{"formula": "bare (100) face of TiN", "case": "reaction Ru(EtCp)(NC4H4) → C11H12NRu* + H* (by C-H scission, on the surface's metal atoms; Ru(EtCp)(NC4H4) = (ethylcyclopentadienyl)(pyrrolyl)ruthenium) at a full inhibitor layer of bis(dimethylamino)dimethylsilane (bound by SiMe2(NMe2)2 → SiC4H12N* + C2H6N*; 1.1 per nm²), 1.78 nm² cell", "xc": "rev-vdW-DF2//r2SCAN+rVV10", "remark": "not checked against measurements; an unconfirmed saddle", "energy of the transition state with respect to the separated reactants [eV]": 1.31, "shift of the transition-state energy by the inhibitor, inhibited less uninhibited surface, each at its best site [eV]": 1.60}
{"formula": "clean copper (111) surface", "case": "reaction Ru(chd)(CO)3 → Ru(CO)3* + chd* (Ru(chd)(CO)3 = tricarbonyl(1,3-cyclohexadiene)ruthenium) at a full inhibitor layer of butanethiol (bound by BuSH → C4H9S* + ½ H2; 6.1 per nm²), 1.48 nm² cell", "xc": "rev-vdW-DF2//r2SCAN+rVV10", "remark": "not checked against measurements; a surface atom is drawn up, over an unknown barrier; its electronic state is in doubt; the top may be a constrained point on the way into the layer", "energy of the transition state with respect to the separated reactants [eV]": 3.26, "shift of the transition-state energy by the inhibitor, inhibited less uninhibited surface, each at its best site [eV]": 3.78}